SiO2(101) (α-cristobalite, 4.9 single silanols/nm²), band of the symmetric C-H stretch of CH2 bonded to two C (mixed with the C-H stretch of CH2 bonded to two C; the lower in wavenumber of 2 such; one mode per cell) at the reacting site after the step O-H* + Ir(EtCp)(cod) → O-Ir(cod)* + EtCpH (cod = 1,5-cyclooctadiene), 1.6 nm² surface cell / rev-vdW-DF2 (remark: the product may have lower forms) / mean length of the stretching bonds: 1.108 Å
OH-terminated amorphous HfO2 (6.7 OH nm⁻²), Si atom (bonded to 3 H and N) of intact adsorbed SiH3(NEt2), adsorbate coverage of 0.84 per nm² / HSE06 ΔSCF on r²SCAN+rVV10 geometries (remark: not checked against measurements; one small patch, and a learned potential made the glass) / core-level Si 2p3/2 binding-energy shift (relative to Si bonded to 3 H and N in gaseous SiH3(NEt2)): -0.80 eV